Computed values

At the vdW-DF2 level, Te substituting for Bi in RbInBiH (space group R3m) (1 in 8) (remark: doubtful: it includes the strain energy of another functional's geometry) shows a substitution energy of -0.6 eV. At the SOGGA level, the (001) surface of LaNiSnSi (space group Cmcm) (6.5 Å film) shows a work function of 3.9 eV. At the r²SCAN level, a neutral Si vacancy (VSi) in orthorhombic Ga₂Ta₅Si (space group Fmmm, #69) (32-atom supercell, elemental reference states) shows a formation energy of 5.4 eV. At the GGA-PBEsol level, a (001) slab of orthorhombic diyttrium triselenide (Y₂Se₃) (space group Fddd, #70) (12.1 Å slab) shows an electron affinity of 3.7 eV. According to GGA-PBEsol, cubic MgBa₂SeO₆ (space group Fm3̄m, #225) has a Poisson's ratio (Hill average) of 0.242, a longitudinal speed of sound in a polycrystal of 6.102 km/s, a transverse speed of sound in a polycrystal of 3.561 km/s and an elastic Debye temperature of 507.1 K. According to HSE, a Ca dopant on a Cu site (CaCu) in CuAu I (substitution level 1/16) has a density of states within about 0.4 eV of the Fermi level of 0.248 states/eV per atom. According to rVV10, monoclinic InAl₂Cu₃Se₆ (space group C2, #5) has a shear modulus (Hill average) of 15.00 GPa, a Young's modulus (Hill average) of 38.73 GPa, a highest zone-centre vibration of the computed cell of 346.4 cm⁻¹, an energy of mixing from CuAlSe2 and CuInSe2 in the P-4m2 structure of -9.248 meV/atom and a Poisson's ratio (Hill average) of 0.291. According to r²SCAN, a (100)-oriented tetragonal NiFeCaAs₂ surface (space group I4̄m2, #119) (4.0 Å slab) (remark: not the ground state) has a net magnetic moment of 0.4 μB/atom. At the r²SCAN level, an O dopant on a N site (ON) in tetragonal IrSrBN (space group P4/nmm, #129) (substitution level 1/8) shows a substitution energy of -4.0 eV. According to WC, the (001) surface of MgY2F8 (space group C2/m) (12.9 Å film) (remark: doubtful: it includes the strain energy of another functional's geometry) has a surface energy of 0.7 J/m2. At the GGA-PBEsol level, tetragonal MgPb₄SeS₄ (space group I4/m, #87) shows a hole mass (harmonic mean over directions) of 0.321 m_e and an energy of mixing from Pb4MgS5 and Pb4MgSe5 in the I4 structure of 3.901 meV/atom. According to r²SCAN, TaNb2MoW12 (space group Fmmm) has a formation energy of -0.1 eV/atom.